First-principles data

crystal, space group, system, theory, mean distance to the nearest neighbour [Å], mean distance from the Li site to its 5 nearest neighbours [Å]
tetragonal Li-Zr-Bi compound LiZrBi, "P4/nmm, #129", on the lattice of ScZrBi, DFT-PBEsol, 3.006, 3.028